B2 AlRu, Mo<sub>Al</sub> by r2SCAN meta-GGA (remark: not checked against measurements) => isotropic elastic dipole (positive for lattice expansion) 4.4 eV
Pt in Fm-3m, Li on Pt's site by RPBE (remark: the same calculation in PBEsol missed its lab check) => isotropic elastic dipole (positive for lattice expansion) -5.4 eV
diamond cubic Si in Fd-3m, cubic, Os<sub>i</sub>, in its lowest form at each charge by HSE06 hybrid DFT => diagonal component of the isotropic elastic dipole tensor, P<sub>11</sub> = P<sub>22</sub> = P<sub>33</sub> (charge state +2, E<sub>F</sub> at VBM, positive for lattice expansion) 1.4 eV
L12 ScAl<sub>3</sub>, Mg<sub>Sc</sub> by GGA-PBEsol (remark: not checked against measurements) => isotropic elastic dipole (positive for lattice expansion) 1.4 eV